Simulation summary

When a lone Re ad-atom on Cu(100) is calculated with r2SCAN+rVV10 (remark: functionals disagree on its spin), the energy change on exchange with a top-layer atom is -1.075 eV.